With transition-state theory on optB88-vdW//r²SCAN+rVV10, we obtain for the reaction O-H* + HfCl4 → O-HfCl3* + HCl at a full inhibitor layer of 1,3-dimethylimidazol-2-ylidene (bound by IMe + H* → C5H9N2*; 0.7 per nm²) on amorphous SiO2 with 4.1 OH per 100 Å² of surface (1.45 nm² cell, gas at 10 Pa) (remark: not checked against measurements; one patch of a glass that a learned potential made; the slab has a lower form; with estimated vibrations) a log10 of the net rate per site in s⁻¹, ignoring competing reactions (150 °C) of 3.6, a log10 of the net rate per site in s⁻¹, ignoring competing reactions (250 °C) of 4.1 and a log10 of the net rate per site in s⁻¹, ignoring competing reactions (350 °C) of 4.1.
With transition-state theory on optB88-vdW//r²SCAN+rVV10, we obtain for the reaction [C2H3O2]* + TiCl4 → Cl* + [C2H3O2]TiCl3 at a full inhibitor layer of acetic acid (bound by AcOH + NH2* → C2H3O2* + NH3; 4.3 per nm²) on amorphous Si3N4 film surface with NH2 and NH site densities of 4.3 and 4.3 nm⁻², respectively (1.16 nm² cell, gas at 10 Pa) (remark: not checked against measurements; its edge-sharing tetrahedra may be unusually reactive; one patch of a glass that a learned potential made; the slab has a lower form; with estimated vibrations) a log10 of the net rate per site in s⁻¹, ignoring competing reactions (150 °C) of -6.3, a log10 of the net rate per site in s⁻¹, ignoring competing reactions (250 °C) of -5.1 and a log10 of the net rate per site in s⁻¹, ignoring competing reactions (350 °C) of -4.3.
With transition-state theory on r²SCAN+rVV10, we obtain for the reaction [C4H4N]* + HfCp(NMe2)3 → NMe2* + [C4H4N]Hf(C5H5)(NMe2)2* (HfCp(NMe2)3 = (cyclopentadienyl)tris(dimethylamido)hafnium) at a full inhibitor layer of pyrrole (bound by pyrrole → C4H4N* + ½ H2; 4.0 per nm²) on clean Cu(111) surface (1.48 nm² cell, gas at 10 Pa) (remark: not checked against measurements; a surface atom is drawn up, over an unknown barrier; from a constrained structure, not a true saddle; the product can fall back, so it assumes a further step that takes 1 s; with estimated vibrations) a log10 of the net rate per site in s⁻¹, ignoring competing reactions (150 °C) of -17.9, a log10 of the net rate per site in s⁻¹, ignoring competing reactions (250 °C) of -17.5 and a log10 of the net rate per site in s⁻¹, ignoring competing reactions (350 °C) of -17.1.
Calculations on the reaction Ge2H6 → GeH2(GeH3)* + H* on unpassivated, adsorbate-free p(2x2) Si(100) with asymmetric surface dimers (1.18 nm² cell, gas at 10 Pa) with transition-state theory on r²SCAN+rVV10 (remark: this method missed its lab check on sticking probabilities; a lower path may exist; with estimated vibrations) yield a log10 of the net rate per site in s⁻¹, ignoring competing reactions (150 °C) of 4.3, a log10 of the net rate per site in s⁻¹, ignoring competing reactions (250 °C) of 4.3, a log10 of the net rate per site in s⁻¹, ignoring competing reactions (350 °C) of 4.2 and a log10 of the net rate per site in s⁻¹, ignoring competing reactions (450 °C) of 4.1.
With transition-state theory on HSE06-D3(BJ)//r²SCAN+rVV10, we obtain for the reaction O-H* + MoO2Cl2 → O-MoO2Cl* + HCl at a full inhibitor layer of 1-octanethiol (bound by OctSH + OH* → C8H17S* + H2O; 4.5 per nm²) on amorphous Al2O3 with 7.2 OH per nm² (1.11 nm² cell, gas at 10 Pa) (remark: not checked against measurements; an unconfirmed saddle; one patch of a glass that a learned potential made; the separated products may be too high; the slab has a lower form; with estimated vibrations) a log10 of the net rate per site in s⁻¹, ignoring competing reactions (250 °C) of -10.4, a log10 of the net rate per site in s⁻¹, ignoring competing reactions (400 °C) of -8.1 and a log10 of the net rate per site in s⁻¹, ignoring competing reactions (550 °C) of -6.6.
With transition-state theory on rev-vdW-DF2//r²SCAN+rVV10, we obtain for the reaction Si(nPr)(OMe)3 → C6H15O3Si* + H* (by C-H scission; Si(nPr)(OMe)3 = trimethoxy(propyl)silane) on clean Ru(0001) surface (1.01 nm² cell, gas at 10 Pa) (remark: this method missed its lab check on sticking probabilities; assumes that the H is carried off; with estimated vibrations) a log10 of the net rate per site in s⁻¹, ignoring competing reactions (150 °C) of 4.3, a log10 of the net rate per site in s⁻¹, ignoring competing reactions (250 °C) of 4.1, a log10 of the net rate per site in s⁻¹, ignoring competing reactions (350 °C) of 3.0 and a log10 of the net rate per site in s⁻¹, ignoring competing reactions (450 °C) of 2.0.
With transition-state theory on optB88-vdW//r²SCAN+rVV10, we obtain for the reaction Hf(OiPr)4 → Hf(OiPr)3* + OiPr* (Hf(OiPr)4 = tetraisopropoxohafnium) at a full inhibitor layer of butanethiol (bound by BuSH → C4H9* + S* + ½ H2; 2.7 per nm²), less one molecule per cell, on bare W(110) (1.48 nm² cell, gas at 10 Pa) (remark: not checked against measurements; a higher saddle may lie on the way; an unconfirmed saddle; the inhibitors move aside, over an unknown barrier; the product can fall back, so it assumes a further step that takes 1 s; with estimated vibrations) a log10 of the net rate per site in s⁻¹, ignoring competing reactions (150 °C) of -8.7, a log10 of the net rate per site in s⁻¹, ignoring competing reactions (250 °C) of -7.0 and a log10 of the net rate per site in s⁻¹, ignoring competing reactions (350 °C) of -6.4.
With transition-state theory on r²SCAN+rVV10, we obtain for the reaction O-[C3H9Si]* + HfCp2Me2 → O-Hf(C5H5)2Me* + [C3H9Si]Me (HfCp2Me2 = bis(cyclopentadienyl)dimethylhafnium) at a full inhibitor layer of (dimethylamino)trimethylsilane (bound by SiMe3(NMe2) + H* → SiC3H9* + C2H7N; 2.5 per nm²) on amorphous HfO2 with 6.7 OH per 100 Å² of surface (1.19 nm² cell, gas at 10 Pa) (remark: not checked against measurements; from a constrained structure, not a true saddle; one patch of a glass that a learned potential made; the final products' energy is unknown; with estimated vibrations) a log10 of the net rate per site in s⁻¹, ignoring competing reactions (150 °C) of -40.3, a log10 of the net rate per site in s⁻¹, ignoring competing reactions (250 °C) of -33.1 and a log10 of the net rate per site in s⁻¹, ignoring competing reactions (350 °C) of -28.2.
Calculations on the reaction Ru(dmbd)(CO)3 → Ru(CO)3* + dmbd* (Ru(dmbd)(CO)3 = tricarbonyl(2,3-dimethylbutadiene)ruthenium) at a full inhibitor layer of butanethiol (bound by BuSH → C4H9S* + ½ H2; 5.6 per nm²) on bare TiN(100) surface (1.78 nm² cell, gas at 10 Pa) with transition-state theory on optB88-vdW//r²SCAN+rVV10 (remark: not checked against measurements; from a constrained structure, not a true saddle; its electronic state is in doubt; the final products' energy is unknown; the inhibitors move aside, over an unknown barrier; the reference layer relaxed to a lower form; with estimated vibrations) yield a log10 of the net rate per site in s⁻¹, ignoring competing reactions (150 °C) of -73.8, a log10 of the net rate per site in s⁻¹, ignoring competing reactions (250 °C) of -60.4 and a log10 of the net rate per site in s⁻¹, ignoring competing reactions (350 °C) of -51.2.
With transition-state theory on optB88-vdW//r²SCAN+rVV10, we obtain for the reaction benzotriazole → C6H4N3* + H* (by N-H scission) on bare Mo(110) (1.12 nm² cell, gas at 10 Pa) (remark: r2SCAN+rVV10 missed its lab check on sticking probabilities; with estimated vibrations) a log10 of the net rate per site in s⁻¹, ignoring competing reactions (150 °C) of 2.7, a log10 of the net rate per site in s⁻¹, ignoring competing reactions (250 °C) of 4.2, a log10 of the net rate per site in s⁻¹, ignoring competing reactions (350 °C) of 4.3 and a log10 of the net rate per site in s⁻¹, ignoring competing reactions (450 °C) of 4.3.